Within LDA, LaHfBiO6 (P312) (remark: doubtful) is found to have a hole mass (harmonic mean over directions) of 3.630 m_e. ordered Si0.5Ge0.5S2 (I-4, #82) (biaxially strained by -3% in the (100) plane, cell otherwise fixed) was studied in r2SCAN (remark: doubtful: two programs disagree under PBEsol), where its hole mass (harmonic mean over directions) equals 1.050 m_e. CaO2 (C2/c, #15) was studied in HSE06 (remark: doubtful), where its hole mass (harmonic mean over directions) equals 2.299 m_e. Within LDA, Li2NbTe4V (P-6m2, #187) is found to have a hole mass (harmonic mean over directions) of 1.254 m_e.